First-principles data

crystal	case	method	remark	result
amorphous Al2O3 with 7.2 OH per nm²	reaction C4H7O2* + H2 → nPrCOOH + H* at a full inhibitor layer of butanoic acid (bound by nPrCOOH + OH* → C4H7O2* + H2O; 4.5 per nm²), 1.11 nm² cell, gas at 10 Pa	transition-state theory on r2SCAN+rVV10	this method missed its lab check on layers' densities and losses; a higher saddle may lie on the way; one patch of a glass that a learned potential made; the reference surface relaxed to a lower form; the slab has a lower form	kB T² d ln k/dT for the reaction from the adsorbed state at 250 °C 1.89 eV; lg(A/s⁻¹) for the forward reaction of the adsorbed reactant, T = 250 °C 11.4; log10 of the rate constant from the adsorbed state in s⁻¹ at 250 °C -6.8; log10 of the backward rate constant (s⁻¹) at 250 °C 8.3; log10 of the reactive uptake coefficient at 250 °C -20.5
β-Si3N4(0001) with 6.0 OH and 6.0 NH per nm², carrying the product of O-H* + Ru(EtCp)(NC4H4) → O-Ru(EtCp)* + pyrrole	H2 adsorbed, 1.50 nm² surface unit cell	transition-state theory on optB88-vdW//r2SCAN+rVV10	not checked against measurements; the slab has a lower form	Arrhenius activation energy for molecular desorption (250 °C) 0.42 eV; log10 of the first-order rate constant for molecular desorption in s⁻¹ at 150 °C 10.3; log10 of the first-order rate constant for molecular desorption in s⁻¹ at 250 °C 11.2; log10 of the first-order rate constant for molecular desorption in s⁻¹ at 350 °C 11.9; log10 of the first-order rate constant for molecular desorption in s⁻¹ at 450 °C 12.3
disordered RuO2 layer on Ru(0001), with 3.8 OH per nm² (a model of ruthenium's native oxide)	tetrakis(dimethylamido)hafnium adsorbed on a full inhibitor layer of bis(dimethylamino)dimethylsilane (bound by SiMe2(NMe2)2 + H* → SiC4H12N* + C2H7N; 1.9 per nm²), 1.57 nm² surface unit cell	transition-state theory on r2SCAN+rVV10	not checked against measurements; a surface atom is drawn up, over an unknown barrier; one patch of a glass that a learned potential made; with estimated vibrations	Arrhenius activation energy for molecular desorption (250 °C) 1.02 eV; log10 of the attempt frequency for molecular desorption in s⁻¹ at 250 °C 22.2; log10 of the first-order rate constant for molecular desorption in s⁻¹ at 150 °C 10.0; log10 of the first-order rate constant for molecular desorption in s⁻¹ at 250 °C 12.4
a-HfO2 with an OH site density of 6.7 sites/nm²	reaction O-H* + Hf(NMe2)4 → O-Hf(NMe2)3* + HNMe2 (Hf(NMe2)4 = tetrakis(dimethylamido)hafnium) at a full inhibitor layer of butyl(dimethylamino)dimethylsilane (bound by SiMe2(nBu)(NMe2) + H* → SiC6H15* + C2H7N; 2.5 per nm²), in-plane cell area 1.19 nm², pressure of the gas 10 Pa	transition-state theory on r2SCAN+rVV10	not checked against measurements; a surface atom is drawn up, over an unknown barrier; an unconfirmed saddle; one patch of a glass that a learned potential made; with estimated vibrations	lg(A/s⁻¹) for the forward reaction of the adsorbed reactant, T = 250 °C 9.9; log10 of the rate constant from the adsorbed state in s⁻¹ at 250 °C -16.0
W(110) with a (2×1) overlayer of 0.5 ML O in threefold hollow sites	reaction Hf(NMe2)4 → C8H23HfN4* + H* (by C-H scission, on the surface's metal atoms; Hf(NMe2)4 = tetrakis(dimethylamido)hafnium) at a full inhibitor layer of butanethiol (bound by BuSH → C4H9S* + ½ H2; 5.3 per nm²), less one molecule per cell,, in-plane cell area 1.70 nm², pressure of the gas 10 Pa	transition-state theory on r2SCAN+rVV10	not checked against measurements; a product has no bond to the surface, and might desorb; assumes that the H is carried off; the reference layer relaxed to a lower form; with estimated vibrations	log10 of the site-normalized net reaction rate in s⁻¹ at 150 °C, with competing channels neglected -23.4; log10 of the site-normalized net reaction rate in s⁻¹ at 250 °C, with competing channels neglected -20.3; log10 of the site-normalized net reaction rate in s⁻¹ at 350 °C, with competing channels neglected -18.2
bare Mo(110)	tris(tert-butoxy)(hydroxy)silane adsorbed on a full inhibitor layer of butanethiol (bound by BuSH → C4H9S* + ½ H2; 5.9 per nm²), less one molecule per cell,, 1.54 nm² cell, gas at 10 Pa	transition-state theory on r2SCAN+rVV10	not checked against measurements; with estimated vibrations	common logarithm of the fraction of sites occupied by the intact molecule at equilibrium at 250 °C, disregarding reactions -9.2
clean Ru(0001)	reaction Co(CO)3(NO) → Co(CO)2(NO)* + CO*, 1.01 nm² surface unit cell	r2SCAN+rVV10	this method missed its lab check on barriers; the saddle may be that of another motion	activation barrier relative to the adsorbed state 0.27 eV; ETS − E(separated reactants) -3.88 eV
a-SiO2 with an OH site density of 4.1 sites/nm²	reaction O-H* + AlHMe2 → O-AlHMe* + CH4 (AlHMe2 = hydridodimethylaluminium) at a full inhibitor layer of (dimethylamino)trimethylsilane (bound by SiMe3(NMe2) + H* → SiC3H9* + C2H7N; 2.8 per nm²), less one molecule per cell,, 1.45 nm² surface unit cell	rev-vdW-DF2//r2SCAN+rVV10	not checked against measurements; one patch of a glass that a learned potential made; the slab has a lower form	ETS − E(separated reactants) -0.16 eV; activation barrier relative to the adsorbed state 0.66 eV; inhibitor-induced shift in transition-state energy (inhibited minus uninhibited surface, each at its best site) 0.70 eV; energy of the adsorbed products relative to the separated reactants -2.44 eV; reaction energy including product desorption, relative to the separated reactants -2.26 eV
clean Pt(111)	reaction C4H10O3P* + H2O → BuPO3H2 + OH* at a full inhibitor layer of butylphosphonic acid (bound by BuPO3H2 → PC4H10O3* + ½ H2; 4.8 per nm²), in-plane cell area 1.67 nm², pressure of the gas 10 Pa	transition-state theory on r2SCAN+rVV10	this method missed its lab check on layers' densities and losses; other bonds change too	kB T² d ln k_des/dT for the gaseous product at 250 °C 1.71 eV; log10 A (s⁻¹) for desorption of the gaseous product at 250 °C 20.7; log10 of the rate coefficient for desorption of the gaseous product in s⁻¹ at 250 °C 4.3
bare (100) face of TiN	reaction [C4H9S]* + AlHMe2 → Me* + [C4H9S]AlHMe (AlHMe2 = hydridodimethylaluminium) at a full inhibitor layer of butanethiol (bound by BuSH → C4H9S* + ½ H2; 5.6 per nm²), less one molecule per cell,, in-plane cell area 1.78 nm², pressure of the gas 10 Pa	transition-state theory on r2SCAN+rVV10	not checked against measurements; from a constrained structure, not a true saddle; other bonds change too; the products lie above the transition state; the reference layer relaxed to a lower form; the top may be a constrained point on the way into the layer; with estimated vibrations	lg(A/s⁻¹) for the forward reaction of the adsorbed reactant, T = 250 °C 13.2; log10 of the rate constant from the adsorbed state in s⁻¹ at 250 °C -0.1
clean Cu(110)	RuO4 adsorbed, 1.08 nm² surface unit cell	RPBE//r2SCAN+rVV10	not checked against measurements	molecular adsorption energy, E(surface + molecule) − E(surface) − E(molecule) -1.61 eV
bare c-TaN(100) (distorted)	MoCl5 adsorbed on a full inhibitor layer of bis(dimethylamino)dimethylsilane (bound by SiMe2(NMe2)2 → SiC4H12N* + C2H6N*; 1.3 per nm²), less one molecule per cell,, in-plane cell area 1.54 nm², pressure of the gas 10 Pa	transition-state theory on rev-vdW-DF2//r2SCAN+rVV10	not checked against measurements; its electronic state is in doubt; the ideal slab's distortion is peculiar to this cell; with estimated vibrations	common logarithm of the fraction of sites occupied by the intact molecule at equilibrium at 400 °C, disregarding reactions 0.0
hydroxylated wurtzite ZnO(0001), with 5.6 bridging OH per nm²	reaction MoF6 → MoF5* + F*, 1.08 nm² cell	HSE06-D3(BJ)//r2SCAN+rVV10	r2SCAN+rVV10 missed its lab check on barriers; other bonds change too; the polar slab has an unscreened field	ETS − E(separated reactants) -3.28 eV
amorphous Ta2O5 with 4.7 OH per square nanometre, following O-H* + MoOCl4 → O-MoOCl3* + HCl	reaction MoOCl3* + H2 → MoHCl3(OH)*, in-plane cell area 1.27 nm², pressure of the gas 10 Pa	transition-state theory on rev-vdW-DF2//r2SCAN+rVV10	not checked against measurements; one patch of a glass that a learned potential made; the precursor's own reaction is doubtful; the product can fall back, so it assumes a further step that takes 1 s; the slab has a lower form; with estimated vibrations	log10 of the site-normalized net reaction rate in s⁻¹ at 150 °C, with competing channels neglected -19.9; log10 of the site-normalized net reaction rate in s⁻¹ at 250 °C, with competing channels neglected -18.2; log10 of the site-normalized net reaction rate in s⁻¹ at 350 °C, with competing channels neglected -17.1; log10 of the site-normalized net reaction rate in s⁻¹ at 450 °C, with competing channels neglected -16.4
Si(100)(2×1) saturated with one OH/H pair per dimer (all OH on one side of the row)	reaction Si-H* + MoCl5 → Si-Cl* + MoHCl4 at a full inhibitor layer of (dimethylamino)trimethylsilane (bound by SiMe3(NMe2) + H* → SiC3H9* + C2H7N; 3.4 per nm²), in-plane cell area 1.18 nm², pressure of the gas 10 Pa	transition-state theory on HSE06-D3(BJ)//r2SCAN+rVV10	not checked against measurements; from a constrained structure, not a true saddle; its electronic state is in doubt; the final products' energy is unknown; with estimated vibrations	log10 of the site-normalized net reaction rate in s⁻¹ at 250 °C, with competing channels neglected -28.5; log10 of the site-normalized net reaction rate in s⁻¹ at 400 °C, with competing channels neglected -22.3; log10 of the site-normalized net reaction rate in s⁻¹ at 550 °C, with competing channels neglected -18.2
uncovered TiN(100) compared with amorphous SiO2 having an OH density of 4.1 nm⁻²	initial uptake of TiBr4 with no inhibitor, P_prec = 10 Pa	transition-state theory on r2SCAN+rVV10 (no better than guessing on published processes)	this method missed its lab check on sticking probabilities; first steps on ideal surfaces, not a film's selectivity; one patch of a glass that a learned potential made; the reference surface relaxed to a lower form; the slab has a lower form; this approach missed its lab check on selectivity; uptake on SiO2 is rough; uptake on TiN(100) may be too high	log₁₀ of the uptake-rate ratio of TiN(100) to SiO2 at 250 °C 2.7; log₁₀ of the uptake-rate ratio of TiN(100) to SiO2 at 400 °C 3.2; log₁₀ of the uptake-rate ratio of TiN(100) to SiO2 at 550 °C 3.4